Simulation summary

Compound & System & Method & Remark & Energy relative to AcBbA BaAcB stacking [meV per unit cell] & Perpendicular distance between facing atomic planes of neighbouring layers [Å] \\
\hline
bilayer of α-In2Se3-type In2S3 (fourfold side down) on α-In2Se3-type In2S3 (fourfold side up) in AcBbA CbBaC stacking & sites lettered from the bottom, anions in capitals & optB86b-vdW & not checked against measurements; a layer's own planes slip at some shifts, so it may keep its form only by symmetry; sensitive to the choice of valence shells & -2.43 & 2.917 \\